First-principles data

An O atom (bonded to 3 Zn; 2.97 Å from the defect) at an O vacancy holding one H (charge +1; as H on metal; the missing O was bonded to 4 Zn; nearest metals Zn at 1.7 Å, Zn at 2.0 Å, Zn at 2.4 Å, Zn at 2.6 Å and Zn at 3.4 Å) in amorphous InZnO_x (In/Zn = 1/3) was studied in r2SCAN (remark: not checked against measurements; a learned potential made the glass; includes a lasting rearrangement of the glass; without the cell's charged background, about 0.2 eV higher per unit of positive charge; with the core hole its sign may differ), where its initial-state ΔBE(O 1s) vs. the O mean in the defect-free film equals -0.65 eV and its O 1s BE shift (initial state only, same atom, defective minus pristine) equals -0.15 eV.